Simulation summary

Within DFT-r2SCAN, substitutional nitrogen on the oxygen site in C-type Y2O3 (charge +4, C1 symmetry, local vibrational mode: the highest of 3) (remark: its lab check passed, but had no case like this) is found to have an isotope shift of the harmonic wavenumber (¹⁵N in place of ¹⁴N at the defect's N) of -21.4 cm-1.
Within LAK ΔSCF on r2SCAN geometries, an O atom (neighbours Ga at 1.96 Å (which has 4 O), In at 2.09 Å (5 O), In at 2.17 Å (5 O), Zn at 2.25 Å (5 O); 1.8 Å from the defect) at an O vacancy (charge +2; the missing O was bonded to 2 In and 1 Ga; nearest metals In at 2.0 Å, Ga at 2.1 Å, Ga at 2.5 Å, In at 2.7 Å and Ga at 3.3 Å) in a-InGaZnO4 obtained at a quenching rate of 3 K ps⁻¹ (remark: not checked against measurements; a learned potential made the glass; without the cell's charged background, about 0.2 eV higher per unit of positive charge) is found to have a core-level O 1s binding-energy shift (relative to its element's mean in the defect-free film) of 0.44 eV.
a free-standing (101) slab of polar orthorhombic (Pca21) ZrO2 with 8 cation layers (polar axis [001], clean surfaces, cell relaxed in plane, unrelaxed areas, surfaces named by the polarization before relaxation) was studied in r2SCAN+rVV10 (remark: not checked against measurements; the film left that phase as it relaxed, and what it became depends on the search; the k-mesh can miss a band edge), where its ionisation energy (polarization's negative face) equals 5.93 eV, its electron affinity (polarization's positive face) equals 1.89 eV, its electron affinity (polarization's negative face) equals 1.89 eV and its calculated band gap (counting any surface states) equals 4.04 eV.
Within ωB97X-D3(BJ), the gas-phase silylation reaction PtCl2(CO)2 + SiHCl3 → Pt(SiCl3)Cl(CO)2 + HCl is found to have a transition-state entropy at 298 K and 1 bar (relative to the separated reactants, singlet path, step 2 of 2) of -162.7 J/(mol K) and a zero-point contribution to the transition-state enthalpy (relative to the separated reactants, singlet path, step 2 of 2) of -7.3 kJ/mol.
Si on Hf's site (2.0 Å into the orthorhombic Hf0.5Zr0.5O2 from the electrode's outer plane that the polarization points towards; nearest its centre are Si at 0.0 Å, O at 1.7 Å and O at 1.8 Å) in a stack of TiN(111)/Hf0.5Zr0.5O2 (orthorhombic)/TiN(111) + 5.6 O/nm² was studied in PBEsol on r2SCAN geometries (remark: atoms' shifts narrowly missed their lab check; one small model of the interface; the oxide has a head-to-head domain wall; includes a wider rearrangement of the stack; atoms move off their sites), where its initial-state O 1s binding-energy shift caused by the defect (one atom 3.4 Å from the defect's centre) equals -0.66 eV, its initial-state Zr 3d binding-energy shift caused by the defect (one atom 3.4 Å from the defect's centre) equals 0.18 eV, its initial-state O 1s binding-energy shift caused by the defect (one atom 3.5 Å from the defect's centre) equals -0.26 eV and its initial-state Hf 4f binding-energy shift caused by the defect (one atom 3.6 Å from the defect's centre) equals -0.20 eV.
An H atom (of a hydroxyl; nearest O at 0.977 and 1.99 Å; its O has In at 2.13 Å (which has 5 O), In at 2.14 Å (6 O)) at interstitial H (charge +1; as a hydroxyl; nearest metals In at 2.6 Å, In at 2.8 Å, In at 2.8 Å, Ga at 3.3 Å and In at 3.6 Å) in non-crystalline In-Ga oxide of metal composition In:Ga = 2:1 was studied in HSE06 on r2SCAN geometries (remark: such values missed their lab check, which had only other elements; a learned potential made the glass), where its quadrupole coupling C_Q of ²H equals 0.260 MHz and its field-gradient asymmetry η equals 0.07.
Substitutional manganese on the aluminum site in w-AlN (μ_tot(q = 0) = 4 μB, μ_tot(q = -1) = 5 μB) was studied in DFT-r2SCAN (remark: such barriers missed their lab check, and real ones can be far lower), where its classical capture barrier from the configuration-coordinate curves (electron capture at charge 0) equals 1.34 eV, its Marcus capture barrier (electron capture at charge 0) equals 1.38 eV and its Marcus capture barrier (hole capture at charge -1) equals 0.56 eV.
Within HISS, Al on In's site near the interface of amorphous Al2O3 on amorphous In3GaZn2O8 (2.3 Å into the amorphous In3GaZn2O8 from interface 1, at a site bonded to 5 O) (remark: one site in one model; involves a charge at which the stack's own anions bond to each other; the same calculation in HSE06 missed its lab check) is found to have an effective correlation energy U (charge +1) of -0.41 eV.
Within DFT-HSE06, oxygen vacancy near the a-La2O3/a-SiO2 interface (distance to interface 1 = 6.1 Å, in a-La2O3, La coordination number 4) (remark: one site in one model; includes a wider rearrangement of the stack; not converged with the cell's size; this method missed its lab check) is found to have an effective correlation energy U (charge 0) of 0.00 eV.
Within PBE0-D3(BJ)//ωB97X-D3(BJ), the gas-phase dissociative electron attachment e⁻ + AsMe2(OSiMe3) → AsMe(OSiMe3) + CH3⁻ (remark: not checked against measurements) is found to have a thermochemical threshold energy at 0 K of 2.74 eV.
Within DFT-r2SCAN, an additional F atom in a-Ta50C25N25 (in one cell, at the highest saddle of the easiest endless path, with nearby atoms Ta 2.10, Ta 2.16, N 2.23, N 2.25, Ta 2.40, Ta 2.57 Å away) (remark: a learned potential made the glass) is found to have an imaginary vibrational frequency of F in the fixed host (lowest of three modes) of 116 cm⁻¹, a vibrational frequency of F in the fixed host (middle of three modes) of 449 cm⁻¹ and a vibrational frequency of F in the fixed host (highest of three modes) of 513 cm⁻¹.
a single Cu adatom on Mn-substituted Al(111) (Mn in 1/4 of the top layer) was studied in r2SCAN+rVV10 (remark: not checked against measurements; the adatom is metastable, as it's lower once it enters or rearranges the surface; the adatom is partly embedded, or the surface buckles under it; the added element's arrangement is assumed), where its hopping diffusion barrier in the easiest direction equals 0.041 eV.
a 6-atom Mg cluster on bare β-Si3N4(0001) (lowest form found, unreacted with the surface) was studied in r2SCAN+rVV10 (remark: this method missed its lab check; an atom lies within the surface; the intact adatom is only metastable; the surface is metastable, as it has a lower form; the flat form isn't level), where its energy to detach one atom as an isolated adatom equals -0.85 eV.
Within r2SCAN+rVV10 on rev-vdW-DF2 geometries, an ordered monolayer of the carboxylic acid C12H24O2 (R-COOH → RCOO* + H*, R = undecyl, H* on a surface anion) on unpassivated (110) face of rutile-structured SnO2 (coverage 2.33 molecules nm⁻², 1 per surface cell) (remark: not checked against measurements; sensitive to the slab's thickness) is found to have a reaction energy per molecule (from the uncoated surface and the gas, negative if favourable) of -3.72 eV.
In2O3 (No. 206) (bixbyite, tensile strain along [111] with the remaining stresses zero) was studied in HSE06 on r2SCAN geometries (remark: on a coarse k-mesh that may miss the band edges), where its band gap (at r2SCAN's highest stress) equals 2.14 eV.
Rh(PF3)* on Si-terminated RhSi(011) (MnP prototype, b < a < c) at a preadsorbed Si coverage of 12.6 nm⁻² (surface cell area 1.58 nm²) was studied in rev-vdW-DF2 (remark: the search may have missed a lower arrangement of the layer), where its shortest bond from adsorbate Rh to surface Si equals 2.42 Å, its shortest bond from adsorbate Rh to surface Rh equals 2.83 Å, its Rh-P bond length within the adsorbate equals 2.16 Å and its F-P bond length within the adsorbate equals 1.58 Å.
An O atom (bonded to 3 Ga; 3.68 Å from the defect) at an O vacancy holding one H (charge +1; as H on metal; the missing O was bonded to 3 Ga; nearest metals Ga at 1.7 Å, Ga at 2.1 Å, Ga at 2.2 Å, Ga at 3.4 Å and Ga at 3.6 Å) in non-crystalline In-Ga oxide of metal composition In:Ga = 1:5 was studied in LAK on r2SCAN geometries (remark: such values missed their lab check; a learned potential made the glass; the structure isn't a minimum in HSE06), where its quadrupole coupling C_Q of ¹⁷O equals 4.86 MHz.
Within r2SCAN-D4//ωB97X-D3(BJ), the gas-phase proton-transfer reaction SiHCl2CH3 + HCl → SiHCl3 + CH4 (remark: the same calculation in ωB97M-V missed its lab check on activation energies) is found to have an activation enthalpy at 298 K (from separated reactants, singlet path) of 163.2 kJ/mol.
Substitutional manganese on the boron site in c-BN (charge +2, spin 1, about Td symmetry, nucleus: Mn with 4 N at 1.73 Å, part of the defect and with the most spin) was studied in PBEsol on HSE06 geometries, where its net spin on the atom (in its Voronoi cell) equals 1.837 electrons.
Within r2SCAN+rVV10, Li-Y codoped zincblende ZnO with 16.7% and 16.7% of the cations replaced, respectively (relaxed lattice parameters and positions (zero stress), one Zn32Li8Y8O48 SQS, no configurational averaging) is found to have an effective coordination number of O of 3.9 and a mean bond length of O of 1.997 Å.
an additional Ge atom in phosphosilicate glass (PSG) containing one P atom for every eight Si atoms (defect charge +1, EF at mid-gap, mean over cells (lowest-energy site in each)) was studied in r2SCAN+rVV10 on r2SCAN geometries (remark: not checked against measurements; the glass is a bond-switching model; the glass settled further in some cells), where its solution energy (against bulk Ge) equals 2.38 eV and its solution energy (against a free Ge atom) equals -1.68 eV.
the reaction Ti(N(CH3)2)2Cl2* + H* → Ti(N(CH3)2)Cl2* + HN(CH3)2* on Si/Ti-terminated C54-TiSi2(131) (axes a < b < c) was studied in harmonic transition-state theory on rev-vdW-DF2 (remark: this method missed its lab check on barriers), where its log10 of the forward rate constant in s⁻¹ (200 °C, per site at unit coverages) equals 1.0, its log10 of the forward rate constant in s⁻¹ (300 °C, per site at unit coverages) equals 3.3, its log10 of the forward rate constant in s⁻¹ (400 °C, per site at unit coverages) equals 4.9 and its log10 of the backward rate constant in s⁻¹ (300 °C, per site at unit coverages) equals -7.0.
Within DD-PBE0 on r2SCAN geometries, a single Sn atom inserted into an amorphous SiCN:H network with 21 at.% H (defect charge +1, EF at mid-gap, mean over cells (lowest-energy site in each)) (remark: not checked against measurements; the glass is a bond-switching model; the guest binds to a flaw of the glass in some cells; the glass settled further in some cells; charge or spin leaves the guest in some cells) is found to have a solution energy (against a free Sn atom) of -0.50 eV.
Within harmonic transition-state theory on RPBE//rev-vdW-DF2, the elementary step *SiHBr → *SiBr + *H on tetragonal-phase MoSi2(110) with mixed Mo/Si termination (remark: only an estimate, as no saddle converged) is found to have a log10 of the forward rate constant in s⁻¹ (200 °C) of 6.0, a log10 of the forward rate constant in s⁻¹ (300 °C) of 7.3, a log10 of the forward rate constant in s⁻¹ (400 °C) of 8.1 and a log10 of the backward rate constant in s⁻¹ (300 °C, per site at unit coverages) of 8.2.